{"formula": "CaPb2MgTe2O12", "sg": "P-3", "xc": "r2SCAN+rVV10", "K0 [GPa]": 108}
{"formula": "BiAs3O6", "sg": "P-3", "xc": "HSE06", "calculated lowest direct bandgap [eV]": 4.66}